Calculated properties

Ge2Bi2S5 (P3m1), P3m1 ordering, 21% unlike pairs; rev-vdW-DF2; energy relative to the P-3m1 order with 29% unlike pairs: 48.83 meV/atom